Crystal; Symmetry; Theory; r2SCAN gap to mean electron mass ratio E_g/m_e* [eV/mₑ]
BaCa₂Cd₄Zn₂P₆; C2/m; r2SCAN; 5.2